Computed values

NbMoN2 (P-3m1); MACE-MPA-0 (machine-learned potential); formation energy -0.66 eV/atom
TlNi3F7 (Imma); PBE+U; formation energy -2.21 eV/atom
SrPbZr2O6 (P4/mmm); PW91 (remark: doubtful: it includes the strain energy of another functional's geometry); formation energy -2.95 eV/atom
defect chalcopyrite HgGa2Te4 (I-4); DFT (PBEsol); formation energy -0.26 eV/atom
KIn2CP (P4mm); MACE-MPA-0 (machine-learned potential); formation energy 0.39 eV/atom
LiInTe2 (P3m1); MACE-MPA-0 (machine-learned potential); formation energy -0.60 eV/atom
Cr2AlNbSe6 (R3); DFT (PBE) (remark: doubtful: it includes the strain energy of another functional's geometry); formation energy -0.63 eV/atom
Ga7AlN3As5 (Cm); DFT (PBEsol); formation energy -0.21 eV/atom
Cs2CuGaCl6 (P-3m1); PET-OMAD-S (machine-learned potential); formation energy -1.39 eV/atom
Fe3SO6 (R3); rSCAN (remark: doubtful: it includes the strain energy of another functional's geometry); formation energy -1.25 eV/atom
ScZr2V (Pmm2); DFT (PBE); formation energy 0.21 eV/atom
Sr3HfTiO7 (I4mm); DFT (r2SCAN) (remark: doubtful: it includes the strain energy of another functional's geometry); formation energy -3.50 eV/atom
Mg2CdCaS4 (Cm); SevenNet-0 (machine-learned potential); formation energy -1.32 eV/atom
Ta7WCN5 (Amm2); DFT (PBE); formation energy -0.75 eV/atom
Pb2ZrTiO6 (R3m); DFT-LDA (remark: doubtful: it includes the strain energy of another functional's geometry); formation energy -2.70 eV/atom
HfN (P-6m2); DFT-LDA (remark: doubtful: it includes the strain energy of another functional's geometry); formation energy -1.85 eV/atom; vs measured: HfN (Fm-3m): formation enthalpy = -374 kJ/mol (298 K)
Ba2MgCl6 (P-3m1); PET-MAD-S 1.6 (machine-learned potential); formation energy -2.57 eV/atom
Bi5AsSe3Te3 (P3m1); PBE+D3(BJ); formation energy -0.19 eV/atom
WTaGe2Si2 (P4/mmm); DFT-LDA (remark: doubtful: it includes the strain energy of another functional's geometry); formation energy -0.28 eV/atom
TiSnSe4 (Imma); MS2 (remark: doubtful: it includes the strain energy of another functional's geometry); formation energy -0.74 eV/atom
Ga6AlN7 (C2/m); SevenNet-0 (machine-learned potential); formation energy -0.27 eV/atom
ordered MgCuS1.5Se0.5 (P3m1); DFT (PBE); formation energy -0.69 eV/atom
Pb2Hf2P3Cl3 (P-6m2); r2SCAN+SOC; formation energy -0.70 eV/atom
Pb2SbBr (P3m1); PET-MAD-S 1.6 (machine-learned potential); formation energy -0.44 eV/atom
MgHgZnTe3 (P3m1); WC (remark: doubtful: it includes the strain energy of another functional's geometry); formation energy -0.30 eV/atom
Pt3S2Se4 (C2/m), 44% unlike-species pairs, C2/m ordering; PET-OMAD-S (machine-learned potential) (remark: doubtful: it includes the strain energy of another functional's geometry); formation energy -0.41 eV/atom
ZrGeSi4N8 (Pm); PET-MAD-S 1.6 (machine-learned potential); formation energy -1.07 eV/atom
RuNiGe4 (R-3m); MACE-MPA-0 (machine-learned potential); formation energy -0.13 eV/atom
Mg2TeSe (P-6m2); DFT (PBEsol); formation energy -1.01 eV/atom
ordered GaTe0.5Se0.5, two-dimensional crystal; PBEsol+D3(BJ) (remark: doubtful: it includes the strain energy of another functional's geometry); formation energy -0.28 eV/atom
VNbN (P3m1); DFT (PBEsol); formation energy -0.95 eV/atom
WSe3 (P4/ncc); rev-vdW-DF2; formation energy 0.00 eV/atom